When a native N interstitial in beta-trisilicon tetranitride in P6_3/m (charge 0, spin 1/2, about Cs symmetry, nucleus: N with 1 N at 1.31 Å and 2 Si at 1.68 to 1.83 Å, part of the defect and with the most spin) is calculated with PBEsol on HSE06 geometries, the isotropic ¹⁴N hyperfine coupling a is 6.61 MHz, the axial ¹⁴N hyperfine coupling b (A∥ = a + 2b) is 21.5 MHz, the quadrupole coupling eQVzz/h of ¹⁴N is -3.50 MHz and the net spin on the atom (in its Voronoi cell) is 0.424 electrons.